compound; symmetry; case; method; remark; result
Y2FeC2(001) surface; C2/m; 5.6-Å-thick slab; PBEsol+DMFT; -; calculated band gap 0.00 eV
NbWSSe3; Pmn2_1; freestanding sheet, 1-layer-thick film; OFR2; doubtful; work function 5.45 eV